{"formula": "HfTaCSi", "sg": "No. 160", "xc": "DFT (LDA)", "formation enthalpy [eV per atom]": -0.61}
{"formula": "Mo3Se4Te2", "sg": "P3m1", "xc": "rev-vdW-DF2", "formation enthalpy [eV per atom]": -0.51}